a-InGaZnO4 at a low density of 5.53 g/cm³, Ga atom (neighbours O at 1.81, 1.84 and 1.89 Å; H at 1.63 Å; nearest metal Ga at 2.99 Å; 1.63 Å from the defect) at an O vacancy holding one H (charge +1; as H on metal; the missing O was bonded to 1 In, 1 Ga and 1 Zn; nearest metals Ga at 1.7 Å, Zn at 2.0 Å, In at 2.3 Å, Ga at 2.8 Å and Ga at 3.3 Å) by r2SCAN meta-GGA (remark: not checked against measurements; a learned potential made the glass; includes a lasting rearrangement of the glass; without the cell's charged background, about 0.2 eV higher per unit of positive charge; with the core hole its sign may differ) => initial-state Ga 1s core-level binding energy shift relative to the Ga average in the defect-free film 0.99 eV, initial-state gallium 1s core-electron binding energy minus that of the same atom without the defect 0.67 eV